Calculated properties

When a (001) slab of orthorhombic Al₂BaCa₂Si₂ (space group Immm) is calculated with r2SCAN (remark: on (001), next to Ca and Si), the dissociation barrier of adsorbed H₂ (r2SCAN) is 0.33 eV, the energy barrier for dissociating gaseous H₂ on the surface (r²SCAN) is 0.262 eV, the E_ads(dissociated H₂, adjacent fragments, r2SCAN) is -0.07 eV and the ETS for H₂ dissociation in r2SCAN is 0.26 eV. We ran r2SCAN on a (112̄0) slab of rhombohedral ordered Hg₀.₅Zn₀.₅S (space group R3m) (remark: on (11−20), next to Hg and S) and found that its dissociation barrier of adsorbed H₂ (r2SCAN) is 1.01 eV, its energy barrier for dissociating gaseous H₂ on the surface (r²SCAN) is 0.955 eV, its E_ads(dissociated H₂, adjacent fragments, r2SCAN) is 0.14 eV and its ETS for H₂ dissociation in r2SCAN is 0.95 eV. We ran r2SCAN on a (001) slab of orthorhombic Ba₂CuO₃ (space group Immm) (remark: on (001), nearest to Ba and O) and found that its dissociation barrier of adsorbed H₂ (r2SCAN) is 0.18 eV and its ETS for H₂ dissociation in r2SCAN is 0.07 eV. When a (101̄0) slab of NiAs-type SbTi is calculated with r2SCAN (remark: on (10−10), next to Ti), the dissociation barrier of adsorbed H₂ (r2SCAN) is 0.07 eV, the E_ads(dissociated H₂, adjacent fragments, r2SCAN) is -0.43 eV and the ETS for H₂ dissociation in r2SCAN is -0.31 eV.